{"formula": "Ba2SnGe", "sg": "Amm2", "case": "+2.25% biaxial strain in the (001) plane, other dimensions held", "xc": "HSE06", "electronic DOS in a window of about ±0.2 eV centered on the Fermi energy [states/eV per atom]": 0.244, "mean Fermi velocity ⟨vF⟩ [10⁵ m/s]": 3.438, "total energy per atom referenced to zero strain [meV atom⁻¹]": 8.082, "⟨σ∥⟩ (tension positive) [GPa]": 1.529}
{"formula": "Ag2PdHf3", "sg": "P4/mmm", "xc": "HSE06", "electronic DOS in a window of about ±0.2 eV centered on the Fermi energy [states/eV per atom]": 0.859}
{"formula": "Mg2RhAl3", "sg": "R-3m", "xc": "r2SCAN", "electronic DOS in a window of about ±0.2 eV centered on the Fermi energy [states/eV per atom]": 0.305, "free-carrier plasma energy averaged over all directions [eV]": 5.044, "in-plane Drude plasma frequency [eV]": 5.033, "c-axis Drude plasma frequency [eV]": 5.064, "direction-averaged ρλ [10⁻¹⁶ Ω m²]": 15.12, "ρλ perpendicular to the c-axis [10⁻¹⁶ Ω m²]": 15.07}
{"formula": "CaMgPt2Al", "sg": "I-4m2", "xc": "mBEEF", "electronic DOS in a window of about ±0.2 eV centered on the Fermi energy [states/eV per atom]": 0.387}
{"formula": "Ti3Zn2Ga", "sg": "P4/mmm", "xc": "HSE06", "electronic DOS in a window of about ±0.2 eV centered on the Fermi energy [states/eV per atom]": 0.672}
{"formula": "NiPrB2", "sg": "Amm2", "xc": "MS-B86bl", "remark": "not the ground state", "electronic DOS in a window of about ±0.2 eV centered on the Fermi energy [states/eV per atom]": 0.919, "mean Fermi velocity ⟨vF⟩ [10⁵ m/s]": 1.560, "spin polarization ratio near the Fermi energy [%]": 43.71, "max. atomic spin moment ms [μ_B]": 1.914}
{"formula": "AgGeSb", "sg": "F-43m", "xc": "r2SCAN", "electronic DOS in a window of about ±0.2 eV centered on the Fermi energy [states/eV per atom]": 0.215, "mean Fermi velocity ⟨vF⟩ [10⁵ m/s]": 5.654}
{"formula": "Zn2Pt2Ba", "sg": "I4/mmm", "case": "sheared by +1.12% between the [100] and [001] axes", "xc": "HSE06", "electronic DOS in a window of about ±0.2 eV centered on the Fermi energy [states/eV per atom]": 0.268, "total energy per atom referenced to zero strain [meV atom⁻¹]": 0.322, "τ_shear [GPa]": 0.427}